| formula | space group | theory | volume [A^3/atom] |
|---|---|---|---|
| Mn2RhAuSb2 | P-4m2, No. 115 | SevenNet-l3i5 (machine-learned potential) | 20.5 |
| Hf3MnRu2 | P4/mmm | GGA-PBEsol | 16.0 |